Computed values

PdCu2Se4 (space group Imma, #74), neutral antisite copper on the selenium sublattice (Cu_Se) (next to 2 Cu and 2 Pd), 28 atoms per supercell by PBEsol → electronic DOS in a window of about ±0.4 eV centered on the Fermi energy 0.606 states/eV per atom
CaMg4Au2 (space group P4_2/mnm, #136) by MS1 → electronic DOS in a window of about ±0.4 eV centered on the Fermi energy 0.393 states/eV per atom